Computed values

With harmonic transition-state theory on r²SCAN+rVV10//rev-vdW-DF2, we obtain for the reaction Ti(Cp)* → Ti* + (Cp)* on Si/Ti-terminated C54-TiSi2(131) (axes a < b < c) (remark: the same calculation in rev-vdW-DF2 missed its lab check on barriers; a much lower path may exist) a log10 of the forward rate coefficient in s⁻¹ at 200 °C of -7.2, a log10 of the forward rate coefficient in s⁻¹ at 300 °C of -3.6, a log10 of the forward rate coefficient in s⁻¹ at 400 °C of -1.1 and a 300 °C reverse rate constant per site at unit coverages, log10(k/s⁻¹) of 4.5. Calculations on gaseous Au(PF3) (name: (trifluorophosphine)gold) with ωB97X-D3(BJ) yield a q_Hirshfeld(Au) of -0.10 e, a sum of Hirshfeld atomic charges over the PF₃ ligand of 0.09 e, a Hirshfeld spin population on the Au atom of 0.85 and a Hirshfeld spin population on the trifluorophosphine ligand of 0.15. Calculations on one Hf atom on suspended graphene containing a single C vacancy with r²SCAN+rVV10 (remark: this method missed its lab check) yield a binding energy at the global-minimum site with respect to the free atom, positive if bound of 8.84 eV, a transition-state energy for penetration relative to the free atom of -3.71 eV, a most favorable site energy measured from bulk hafnium of -2.15 eV, an energy relative to bulk Hf at the transition state for passing through of 2.98 eV, an energy relative to an adatom on the pristine sheet at its deepest site of -7.20 eV and a relative energy of the pass-through transition state (zero: adatom on pristine sheet) of -2.07 eV. Calculations on the reaction BH2* → BH* + H* (decomposition of an adsorbed fragment; the group's H moves to a surface Si atom that is three or more bonds from its site, and its B atom bonds to a surface Si atom that is two bonds from its site) at the two atoms of one dimer (Si-BH2 and Si-H) on otherwise clean Si(001)-2x1 strained in plane by −1.5% (2.29 nm² cell) with r²SCAN+rVV10 (remark: a state with two lone dangling bonds may have a lower, spin-polarized form; the surface rearranged as it relaxed) yield a product-state bond length of the newly formed H–Si bond of 1.49 Å and a product-state bond length of the newly formed B–Si bond of 1.99 Å. Calculations on the gas-phase dissociation GeCl3(OEt)⁻ → GeCl3⁻ + OEt with ωB97M-V//ωB97X-D3(BJ) (remark: not checked against measurements; a structure keeps a stray imaginary mode) yield an energy of dissociation at 0 K of 1.32 eV. With HSE06-D3(BJ)//r²SCAN+rVV10, we obtain for the reaction Al(OCH3)2* + F* + CH3OH(g) → Al(OCH3)3* + HF(g) at a top Al atom (originally bonded to 3 F and 3 O) on fluorinated α-Al2O3(0001) with 10.2 F/nm² (in a rebuilt form of the surface, 1.37 nm² cell) (remark: not checked against measurements; the starting site has a lower form; the surface has many rebuilt forms, and lower ones may exist) a ΔE of ligand uptake of 0.03 eV. Calculations on a free-standing Hf0.5Zr0.5O2 slab (parent phase: tetragonal P42/nmc, orientation: (001), cation layers: 6) (indexed on a 3.6 × 3.6 × 5.2 Å cell, Hf and Zr in alternate planes, in-plane lattice relaxed, with areas as cut, bare) with one-shot HSE06 on r²SCAN+rVV10 orbitals and geometries (remark: not checked against measurements; the film left that phase as it relaxed, and what it became depends on the search; the k-mesh can miss a band edge) yield an average ionization potential of the two surfaces of 9.17 eV, a mean electron affinity of the two faces of 3.40 eV and a calculated band gap (counting any surface states) of 5.8 eV. Calculations on an ordered monolayer of the phosphonic acid C6H7O3P (R-PO(OH)2 → RPO3* + H2, R = phenyl) on bare Ru(0001) (3.17 molecules per nm², 1 per cell) with r²SCAN+rVV10 on rev-vdW-DF2 geometries (remark: not checked against measurements) yield an energy of reaction per attached molecule starting from the unfunctionalised substrate and the gas (negative if downhill) of -2.36 eV and a work function Φ of the uncoated substrate of 5.17 eV. Calculations on the reaction Ru(C6H6)(chd) → Ru(chd)* + C6H6* (Ru(C6H6)(chd) = (benzene)(1,3-cyclohexadiene)ruthenium) on bare Co(0001) (0.84 nm² cell) with optB88-vdW//r²SCAN+rVV10 (remark: r2SCAN+rVV10 missed its lab check on barriers; a higher saddle may lie on the way; crowded by its periodic images; the adsorbed molecule has a nearly broken bond; the saddle may be that of another motion) yield an activation barrier relative to the adsorbed state of 0.47 eV. With transition-state theory on ωB97M-V//r²SCAN+rVV10, we obtain for bis(ethylcyclopentadienyl)ruthenium adsorbed on a full inhibitor layer of (dimethylamino)trimethylsilane (bound by SiMe3(NMe2) + H* → SiC3H9* + C2H7N; 2.5 per nm²) on low-cristobalite SiO2(101) carrying 4.9 single (non-geminal) silanols per nm² (1.63 nm² cell) (remark: not checked against measurements; with estimated vibrations) a log10 k_des (k_des in s⁻¹) for desorption of the intact molecule at 150 °C of 11.0 and a log10 k_des (k_des in s⁻¹) for desorption of the intact molecule at 250 °C of 12.4. Calculations on the elementary step BCl3* + * → BCl2* + Cl* on W(110) with harmonic transition-state theory on rev-vdW-DF2 (remark: this method missed its lab check on barriers) yield a log10 of the forward rate coefficient in s⁻¹ at 200 °C of 12.0, a log10 of the forward rate coefficient in s⁻¹ at 300 °C of 12.2, a log10 of the forward rate coefficient in s⁻¹ at 400 °C of 12.4, a 300 °C reverse rate constant per site at unit coverages, log10(k/s⁻¹) of 4.0 and a log10 of the probability of reaction per surface impingement from the gas at 300 °C of 0.0. Calculations on the gas-phase reaction Al(C2H5)2(CH3) → AlH(C2H5)(CH3) + C2H4 with rev-vdW-DF2//PBE0-D3(BJ) (remark: the same calculation in ωB97M-V missed its lab check on main-group barriers; the saddle lies below the separated products) yield an activation enthalpy at 298 K (one step) of 103.6 kJ/mol. With HISS, we obtain for V_O in a-In-Zn-O (In:Zn = 2:1) (168-atom sample no. 5, Fermi level at the conduction band minimum, against ½O2) (remark: a learned potential made the glass; not checked against measurements; corrected for the glass's own relaxation) an E_f + Em (lowest formation energy, long-range migration barrier), q = +2 of 3.34 eV. With r2SCAN, we obtain for Ca on In's site in ZnInGaO4 (R3m) a Q_Bader(Ca), q = -1 of 1.58 e. With r²SCAN + Landauer transport, we obtain for Ti at the Σ5 (310)[001] symmetric tilt grain boundary in bcc Mo (substituting for Mo, 3.19 solute atoms per nm²) (remark: this method missed its lab check on pure metals' clean boundaries; the solute hardly binds there; the solute's site lies off the boundary plane; may not be converged) an additional specific resistance due to the solute of 0.127 fΩ m², a specific resistance of 0.796 fΩ m², a mean electron reflection probability of 49.4 % and a Landauer conductance per unit cross-sectional area of 0.6209 ×10¹⁵ S/m². With r²SCAN on r²SCAN+rVV10 geometries, we obtain for a C atom (bonded to H, O and 2 C) of intact adsorbed AlMe2(OiPr) on bare TiN(100) (coverage 0.86 per nm²) a C Bader charge (ground state) of 0.56 e.